{"compound": "zincblende GaAs", "space_group": "No. 216", "system": "vacant gallium site adjacent to tellurium incorporated on the arsenic sublattice, charge -1, spin 1/2, about Cs symmetry, nucleus: Ga with 4 As at 2.44 to 2.49 Å, 5.95 Å from the atom with the most spin, mean of 2 alike", "method": "HSE06", "remark": "sensitive to the k-mesh; the isotropic part lacks core polarization", "smallest-magnitude principal value of the ⁶⁹Ga hyperfine tensor [MHz]": 24.3, "intermediate-magnitude principal value of the ⁶⁹Ga hyperfine tensor [MHz]": 24.9, "⁶⁹Ga A-tensor eigenvalue of largest magnitude [MHz]": 42.3}
{"compound": "wurtzite GaN", "space_group": "No. 186", "system": "zinc incorporated on the gallium sublattice adjacent to cadmium incorporated on the gallium sublattice, charge -1, spin 1/2, about C1 symmetry, nucleus: Ga with 4 N at 1.92 to 1.95 Å, 1.92 Å from the atom with the most spin", "method": "HSE06", "remark": "the isotropic part lacks core polarization", "smallest-magnitude principal value of the ⁶⁹Ga hyperfine tensor [MHz]": -81.5, "intermediate-magnitude principal value of the ⁶⁹Ga hyperfine tensor [MHz]": -84.7, "⁶⁹Ga A-tensor eigenvalue of largest magnitude [MHz]": -88.7}
{"compound": "β-Ga2O3", "space_group": "C2/m", "system": "Cl on O's site next to Zn on Ga's site, charge +1, spin 1/2, on the Ga site with 4 O at a mean 1.84 Å and the O site with 3 Ga at a mean 1.91 Å, about C1 symmetry, nucleus: Ga with 4 O at 1.81 to 1.89 Å, 3.26 Å from the atom with the most spin", "method": "HSE06", "remark": "the isotropic part lacks core polarization", "smallest-magnitude principal value of the ⁶⁹Ga hyperfine tensor [MHz]": -34.0, "intermediate-magnitude principal value of the ⁶⁹Ga hyperfine tensor [MHz]": -34.8, "⁶⁹Ga A-tensor eigenvalue of largest magnitude [MHz]": -36.1}